First-principles data

Task: estimate the rev-vdW-DF2 result for the reaction HfCp2Cl* → HfCp2* + Cl* on Hf/N-terminated HfN(100) (remark: this method puts whole depositions too far uphill).
Answer: surface reaction energy ΔE, each adsorbate in its own cell 0.11 eV

Task: estimate the RPBE//r2SCAN+rVV10 result for the etch step *ReCl2 + *Cl → ReCl3(g) (the Re is an adatom, and takes Cl from the terrace) on Re(0001) with 3.8 Cl/nm² on the terrace (surface unit cell of 1.05 nm²) (remark: not checked against measurements).
Answer: surface reaction energy before product desorption 0.52 eV

Q: What does RPBE//rev-vdW-DF2 give for cleavage of SiH2Cl2* into SiHCl2* + H* on a CoSi2(111) slab terminated by Si and pre-covered by 0.7 iPr-dad per nm² (1.49 nm² cell, iPr-dad: 1,4-diisopropyl-1,4-diazabutadiene) (remark: not checked against measurements)?
A: The surface reaction energy ΔE, each adsorbate in its own cell is -0.85 eV.

Q: What does RPBE//r2SCAN+rVV10 give for the etch step (*Ge)GeF3 + H(g) → *Ge• + GeHF3(g) (H• breaking the last Ge-Ge back bond; once the site has reacted with 2 F2) on F-terminated Ge(110) with one F per top-layer Ge atom (surface unit cell of 1.36 nm²) (remark: not checked against measurements; other bonds change too)?
A: The energy of the separated products relative to the separated reactants is -3.31 eV, the energy change from the separated reactants to the products as adsorbed, desorption not included is -2.91 eV and the desorption energy (E_des) of the gas-phase product is -0.40 eV.

Q: What does r2SCAN+rVV10//rev-vdW-DF2 give for H atom transfer from adsorbed CNH to the Al-terminated NiAl(100) surface, leaving CN* (remark: not checked against measurements)?
A: The surface reaction energy ΔE, each adsorbate in its own cell is 0.14 eV.

Q: What does RPBE//r2SCAN+rVV10 give for the ligand transfer F* + In(CH3)3 → CH3* + InF(CH3)2, which hands CH3 to a top Li atom (originally bonded to 5 F) on LiF(100) (surface unit cell of 1.18 nm²) (remark: not checked against measurements; the ligand ends on another atom)?
A: The energy of the separated products relative to the separated reactants is 2.27 eV.

Q: What does RPBE//rev-vdW-DF2 give for the reaction Mo((CH3)3CN)2* → Mo(CH3C(CH2)(CH3)N)((CH3)3CN)* + H* on Mo/Si-terminated tetragonal MoSi2(110) (remark: this method puts whole depositions too far uphill)?
A: The surface reaction energy ΔE, each adsorbate in its own cell is 0.47 eV.

Q: What does optB88-vdW//rev-vdW-DF2 give for the reaction Ti(CH3)Cl* → Ti(CH3)* + Cl* on Si/Ti-terminated C54-TiSi2(131) (axes a < b < c) (remark: this method puts whole depositions too far uphill)?
A: The surface reaction energy ΔE, each adsorbate in its own cell is 1.00 eV.

Task: estimate the optB88-vdW//rev-vdW-DF2 result for the reaction RhCp(CO)* → Rh(Cp)* + CO* on Rh(100) (remark: this method puts whole depositions too far uphill; a ligand is bound by another atom than usual; an adsorbate's ring lies on the surface, and has nearly left its metal).
Answer: surface reaction energy ΔE, each adsorbate in its own cell -0.09 eV

Task: estimate the rev-vdW-DF2 result for the reaction Al(CH3)I* → Al(CH3)* + I* on Al-terminated D023-ZrAl3(110) (remark: this method puts whole depositions too far uphill).
Answer: surface reaction energy ΔE, each adsorbate in its own cell -0.19 eV

Q: What does rev-vdW-DF2//r2SCAN+rVV10 give for the etch step CCl4(g) → CCl (on 3 Ti) + 3 Cl (each on 3 Ti) (CCl4 breaking its C-Cl bond) on bare Ti-terminated TiN(111) (surface unit cell of 0.93 nm²) (remark: not checked against measurements; its electronic state is in doubt; r2SCAN+rVV10's magnetism here may be an artefact)?
A: The reaction energy with the separated reactants as the zero of energy is -11.72 eV.

Q: What does rev-vdW-DF2 give for CO* → C* + O* on CO-precovered Ir(111) (3.9 CO/nm²) (1.03 nm² surface supercell) (remark: not checked against measurements)?
A: The surface reaction energy ΔE, each adsorbate in its own cell is 1.18 eV.